Simulation summary

Formula	System	Theory	Remark	Minimum distance between N and the oxygen vacancy [Å]	Shortest N–N distance [Å]	Shortest distance from O vacancy to N [Å]	Average change in the vectors between bonded atoms far from any dopant [Å]
freestanding (111)-oriented HfO2 thin film 6 cation layers thick, cut from the ferroelectric orthorhombic Pca2_1 phase	polar axis c, with 1 × (OH⁻ added on the positive face and H⁺ added on the negative face), doped with 2 N for O and 1 O vacancy per 45 Å² cell, dopants in the outermost cation layer at the polarization's positive face	r2SCAN+rVV10	not checked against measurements; includes a lasting rearrangement of the host	2.57	3.43	2.91	0.00